{"compound": "tetragonal La5Zn4Al (110)", "space_group": "P4/mmm", "system": "10.4 Å thick film", "method": "HSE12", "work function [eV]": 2.91}
{"compound": "MgY3N", "space_group": "Pm-3m", "system": "neutral O interstitial, 40-atom cell", "method": "GGA-PBEsol", "density of states within about 0.4 eV of the Fermi level [states/eV per atom]": 0.839}
{"compound": "MgCu2SiS4", "space_group": "Pmn21", "system": "Hf substituting for Cu, 1 in 8", "method": "r²SCAN", "substitution energy [eV]": 1.69}
{"compound": "ZrFeZn4", "space_group": "F-43m", "system": "Ni substituting for Fe, 1 in 4", "method": "GGA-PBEsol", "density of states within about 0.4 eV of the Fermi level [states/eV per atom]": 0.698}